Calculated properties

r2SCAN+rVV10 predicts that the band of the Hf-F stretch of F bonded to two Hf (3 modes per cell) on amorphous HfO2 with 6.7 F per nm² (1.2 nm² cell) (remark: such values missed their lab check in r2SCAN+rVV10; one small patch, and a learned potential made the glass; less sure, as it couples to atoms that were held) has a harmonic wave number of the lowest-energy mode in the band of 445 cm^-1 and a harmonic vibrational frequency of the band's highest mode of 499 cm^-1.
r2SCAN+rVV10 gives the band of the antisymmetric C-H stretch of CH3 bonded to C (2 modes per cell) at the reacting site after the step O-H* + SiMe3(OEt) → O-SiMe2(OEt)* + CH4 on amorphous SiO2 with 4.1 OH per nm² (1.5 nm² cell) (remark: such values missed their lab check in r2SCAN+rVV10; one small patch, and a learned potential made the glass; the product may have lower forms) a harmonic wave number of the lowest-energy mode in the band of 3104 cm^-1, a harmonic vibrational frequency of the band's highest mode of 3118 cm^-1, a harmonic vibrational wavenumber for light polarised along the surface normal of 3116 cm^-1 and a harmonic frequency ω as probed by a surface-parallel IR field of 3106 cm^-1.
r2SCAN+rVV10 gives the band of the Al-N stretch of NH3 bonded to Al (mixed with the motion of the slab's own bonds; wag of NH2 bonded to Al; 5 modes per cell) on AlN(0001) with NH2 and NH3 coadsorbed in a 3:1 ratio and occupying all top-layer Al sites (slab model with a cell area of 1.0 nm²) (remark: the slab has an unscreened polarization field) a harmonic wave number of the lowest-energy mode in the band of 578 cm^-1 and a harmonic vibrational frequency of the band's highest mode of 586 cm^-1.
r2SCAN+rVV10 predicts that the band of the W-C stretch of C bonded to O and W (2 modes per cell) at the reacting site after the step W(CO)6 → W(CO)5* + CO* on clean Ru(0001) surface (slab model with a cell area of 1.0 nm²) (remark: such values missed their lab check in r2SCAN+rVV10; the product may have lower forms) has a harmonic wave number of the lowest-energy mode in the band of 389 cm^-1 and a harmonic vibrational frequency of the band's highest mode of 411 cm^-1.
r2SCAN+rVV10 predicts that the band of the antisymmetric Si-N stretch of NH bonded to two Si (mixed with the bend of NH bonded to two Si; Si-F stretch of F bonded to Si; 9 modes per cell) on β-Si3N4(0001) with 6.0 F and 6.0 NH per nm² (slab model with a cell area of 1.5 nm²) (remark: such values missed their lab check in r2SCAN+rVV10) has a harmonic wave number of the lowest-energy mode in the band of 956 cm^-1, a harmonic vibrational frequency of the band's highest mode of 973 cm^-1, a harmonic vibrational wavenumber for light polarised along the surface normal of 956 cm^-1 and a harmonic frequency ω as probed by a surface-parallel IR field of 962 cm^-1.
r2SCAN+rVV10 predicts that the band of the bend of CH bonded to two C and Hf (mixed with the C-C stretch of CH bonded to two C and Hf; the 2nd highest in wavenumber of 6 such; 3 modes per cell) at the reacting site after the step Si-H* + Hf(MeCp)2Me(OMe) → Si-Hf(MeCp)2(OMe)* + CH4 on 2×1-reconstructed (100) face of silicon with one hydrogen atom chemisorbed on every dimer atom (slab model with a cell area of 1.2 nm²) (remark: the product may have lower forms) has a harmonic wave number of the lowest-energy mode in the band of 1246 cm^-1 and a harmonic vibrational frequency of the band's highest mode of 1251 cm^-1.
r2SCAN+rVV10 gives the band of the C-H stretch of CH3 bonded to N (the lower in wavenumber of 2 such; 4 modes per cell) at the reacting site after the step SiMe2(NMe2)2 → SiMe2(NMe2)* + NMe2* on pristine α-Al2O3(0001) (slab model with a cell area of 1.4 nm²) (remark: such values missed their lab check in r2SCAN+rVV10; other bonds also changed, which the equation doesn't show; the product may have lower forms) a harmonic wave number of the lowest-energy mode in the band of 2868 cm^-1, a harmonic vibrational frequency of the band's highest mode of 2913 cm^-1, a harmonic vibrational wavenumber for light polarised along the surface normal of 2900 cm^-1 and a harmonic frequency ω as probed by a surface-parallel IR field of 2876 cm^-1.
r2SCAN+rVV10 predicts that the band of the bend of NH bonded to three Mo (2 modes per cell) at the reacting site after the step NH2* → NH* + H* (earlier: NH2 is adsorbed alone) on bare Mo(110) (1.1 nm² cell) (remark: such values missed their lab check in r2SCAN+rVV10; the product may have lower forms) has a harmonic wave number of the lowest-energy mode in the band of 663 cm^-1 and a harmonic vibrational frequency of the band's highest mode of 687 cm^-1.